Computed values

- (11-20) rhombohedral LaNiCu2 surface in R3m, 4.1 Å film: hybrid DFT (HSE06) (remark: doubtful) work function 3.4 eV
- tetragonal Fe9Se4S4 in I4/mmm: SOGGA (remark: doubtful: it includes the strain energy of another functional's geometry) energy of mixing from Fe9Se8 and Fe9S8 in the Fm-3m structure 6.979 meV/atom
- (10-10) hexagonal Zr6SiSb2 surface in P-62m, 6.5 Å film: hybrid DFT (HSE06) calculated band gap 0.0 eV
- Sr2Ni4Mg5Zn in Cmmm: r2SCAN-L volume 20 Å³ per atom
- (11-20) rhombohedral HgZn2S3 surface in R3m, 7.8 Å film: WC ionization energy 6.0 eV
- MgCdZnO3 in P63mc, neutral Zn vacancy, 48-atom cell: DFT (r2SCAN) mean outward shift of the defect site's first shell of neighbours 0.204 Å, largest shift of a host atom 0.271 Å
- ScHfMo4 in F-43m, neutral Sc vacancy, 24-atom cell: DFT (r2SCAN) density of states within about 0.4 eV of the Fermi level 0.920 states/eV per atom
- (100) tetragonal YInV2O8 surface in I-4m2, 3.5 Å film: hybrid DFT (HSE06) mean distance to the nearest neighbour 1.784 Å, distance between the film's outermost nuclei 2.563 Å, shortest distance between two atoms 1.655 Å